First-principles data

1. iron tin germanide (Fe3SnGe) (R-3m): r2SCAN unscreened intraband plasma energy 3.50 eV, smallest principal value of unscreened ħω_p 3.24 eV, ħω of the lowest plasmon 17.51 eV, localized surface plasmon resonance quality factor −ε_1/ε_2 at 633 nm 0.17, solar absorptance of an opaque sample 41 %, visible light transmittance of a 10 nm film 24 %
2. barium palladium indium boride (Ba2Pd6InB) (R-3m): r2SCAN unscreened intraband plasma energy 3.20 eV, smallest principal value of unscreened ħω_p 3.03 eV, ħω of the lowest plasmon 10.86 eV, solar absorptance of an opaque sample 47 %, visible light transmittance of a 10 nm film 27 %, hyperbolic bandwidth 0.00 eV
3. Nb-Mo-Pt compound Nb6MoPt (I4/mmm): r2SCAN unscreened intraband plasma energy 4.95 eV, smallest principal value of unscreened ħω_p 4.34 eV, ħω of the lowest plasmon 11.99 eV, localized surface plasmon resonance quality factor −ε_1/ε_2 at 633 nm 0.33, solar absorptance of an opaque sample 32 %, visible light transmittance of a 10 nm film 16 %
4. Y-Sc-Au compound Y5ScAu6 (Immm): r2SCAN unscreened intraband plasma energy 4.60 eV, smallest principal value of unscreened ħω_p 4.55 eV, ħω of the lowest plasmon 12.06 eV, localized surface plasmon resonance quality factor −ε_1/ε_2 at 633 nm 0.47, solar absorptance of an opaque sample 39 %, visible light transmittance of a 10 nm film 52 %
5. VFeCoRu (Pmmm): r2SCAN unscreened intraband plasma energy 4.65 eV, smallest principal value of unscreened ħω_p 3.70 eV, ħω of the lowest plasmon 14.64 eV, solar absorptance of an opaque sample 39 %, visible light transmittance of a 10 nm film 14 %, hyperbolic bandwidth 0.00 eV
6. lanthanum yttrium selenide (LaYSe2) (R3m): r2SCAN+rVV10 unscreened intraband plasma energy 2.10 eV, smallest principal value of unscreened ħω_p 1.67 eV, ħω of the lowest plasmon 14.12 eV, interband absorption edge 0.31 eV, localized surface plasmon resonance quality factor −ε_1/ε_2 at 633 nm 0.57, solar absorptance of an opaque sample 50 %
7. Sc2HfCu (P4/mmm): r2SCAN unscreened intraband plasma energy 3.77 eV, smallest principal value of unscreened ħω_p 2.99 eV, ħω of the lowest plasmon 14.39 eV, localized surface plasmon resonance quality factor −ε_1/ε_2 at 633 nm 0.38, solar absorptance of an opaque sample 40 %, visible light transmittance of a 10 nm film 35 %
8. Ru2GeAs (Pmc2_1): r2SCAN unscreened intraband plasma energy 2.61 eV, smallest principal value of unscreened ħω_p 1.90 eV, ħω of the lowest plasmon 21.71 eV, solar absorptance of an opaque sample 52 %, visible light transmittance of a 10 nm film 23 %, hyperbolic bandwidth 0.05 eV